Simulation summary

At the HSE06 level, a molybdenum interstitial in monoclinic hafnia (charge +3, spin 1/2, about C1 symmetry, nucleus: O with 1 Mo at 2.09 Å, 3 Hf at 2.10 to 2.28 Å and 1 O at 2.40 Å, 2.09 Å from the atom with the most spin) shows a ¹⁷O hyperfine coupling (A_xx + A_yy + A_zz)/3 of -4.88 MHz, an anisotropic ¹⁷O hyperfine coupling constant b (A∥ = a + 2b) of -4.85 MHz, a ¹⁷O quadrupole coupling constant of -3.42 MHz, a η_Q of 0.41, a net unpaired spin inside the atomic Voronoi polyhedron of 0.029 electrons and a s-projected spin magnetization within the atom's PAW sphere of 0.001 electrons.
At the PBEsol on HSE06 geometries level, an iridium-on-silicon substitution in low quartz (silicon dioxide) (charge +2, spin 1/2, about C2 symmetry, nucleus: O with 2 Si at 1.59 to 1.64 Å, 3.47 Å from the atom with the most spin, mean of 2 alike) shows a ¹⁷O hyperfine coupling (A_xx + A_yy + A_zz)/3 of -1.10 MHz, an anisotropic ¹⁷O hyperfine coupling constant b (A∥ = a + 2b) of -1.23 MHz, a ¹⁷O quadrupole coupling constant of -4.95 MHz and a net unpaired spin inside the atomic Voronoi polyhedron of 0.007 electrons.
According to HSE06, an oxygen vacancy in theta-aluminum oxide (charge -1, spin 1/2, on the O site with 3 Al at a mean 1.79 Å, about Cs symmetry, nucleus: O with 4 Al at 1.88 to 1.98 Å, 4.4 Å from the atom with the most spin, mean of 2 alike) has a ¹⁷O hyperfine coupling (A_xx + A_yy + A_zz)/3 of -37.2 MHz, an anisotropic ¹⁷O hyperfine coupling constant b (A∥ = a + 2b) of -3.52 MHz, a ¹⁷O quadrupole coupling constant of -0.47 MHz, a η_Q of 0.60, a net unpaired spin inside the atomic Voronoi polyhedron of 0.032 electrons and a s-projected spin magnetization within the atom's PAW sphere of 0.004 electrons.